Crystal; Case; Theory; Remark; ⁵³Cr dipolar hyperfine coupling A_dip (A∥ = A_iso + 2A_dip) [MHz]
α-quartz SiO2; chromium-on-silicon substitution, charge 0, spin 1, about C2 symmetry, nucleus: Cr with 4 O at 1.74 Å, part of the defect and with the most spin; DD-PBE0 on HSE06 geometries; "transition-metal guests' couplings missed their lab check; the orbital term is left out, and may be large"; -0.34